Calculations on substitutional Pt on the Co site at the CoSi$_2$(001)/Si$_{0.5}$Ge$_{0.5}$(001) interface (0.81×10¹⁴ cm⁻²) with r2SCAN (remark: an idealized interface; this method failed its lab check) yield an n-SBH shift relative to the undoped interface of -0.06 eV. Calculations on Bi substituting for Si at the C49-TiSi$_2$(010)/Si(001) interface (0.84×10¹⁴ cm⁻²) with r2SCAN (remark: an idealized interface; this method failed its lab check) yield an n-SBH shift relative to the undoped interface of 0.04 eV. Calculations on Si_Ga substitutional defect at the interface between Pd(001) and GaN(0001) (0.71×10¹⁴ cm⁻²) with r2SCAN (remark: carriers limit the shift; an idealized interface; this method failed its lab check on Si and Ge) yield an n-SBH shift relative to the undoped interface of -0.28 eV. Calculations on chlorine interstitial at the NiSi(001)/Si(001) interface (0.56×10¹⁴ cm⁻²) with r2SCAN (remark: another sort of site lies lower; an idealized interface; this method failed its lab check) yield an n-SBH shift relative to the undoped interface of -0.06 eV. Calculations on S in place of N at the interface of Pt(311) on GaN(10-10) (0.67×10¹⁴ per cm²) with r2SCAN (remark: an idealized interface; this method failed its lab check on Si and Ge) yield an n-SBH shift relative to the undoped interface of -0.15 eV. Calculations on Pt in place of Au at the interface of Au(001) on GaAs(001) (1.56×10¹⁴ per cm²) with HSE06 (remark: a coarse k-mesh; an idealized interface; the same calculation in r2SCAN failed its lab check on Si and Ge) yield an n-SBH shift relative to the undoped interface of 0.05 eV. Calculations on interstitial F at the Al(001)/Si(001) interface (0.42×10¹⁴ cm⁻²) with r2SCAN (remark: another sort of site lies lower; an idealized interface; this method failed its lab check) yield an n-SBH shift relative to the undoped interface of 0.00 eV. With r2SCAN, we obtain for Al in place of Si at the interface of NiSi2(001) on Si(001) (1.69×10¹⁴ per cm²) (remark: an idealized interface; this method failed its lab check) an n-SBH shift relative to the undoped interface of 0.06 eV. Calculations on P_Si at the HfSi$_2$(010)/Si(001) interface (1.69×10¹⁴ cm⁻²) with r2SCAN (remark: an idealized interface; this method failed its lab check) yield an n-SBH shift relative to the undoped interface of -0.05 eV. Calculations on C in place of N at the interface of ZrB2(0001) on GaN(0001) (2.85×10¹⁴ per cm²) with r2SCAN (remark: a lone dopant may differ; an idealized interface; this method failed its lab check on Si and Ge) yield an n-SBH shift relative to the undoped interface of 0.03 eV. With r2SCAN, we obtain for substitutional Si on the Ga site at the NiAl(001)/GaAs(001) interface (1.56×10¹⁴ cm⁻²) (remark: a lone dopant may differ; an idealized interface; this method failed its lab check on Si and Ge) an n-SBH shift relative to the undoped interface of -0.40 eV. With r2SCAN, we obtain for B in place of Si at the interface of CoSi2(001) on Si(001), with half a plane of Co (1.69×10¹⁴ per cm²) (remark: another sort of site lies lower; the Fermi level reaches a band edge; an idealized interface; this method failed its lab check) an n-SBH shift relative to the undoped interface of 0.21 eV.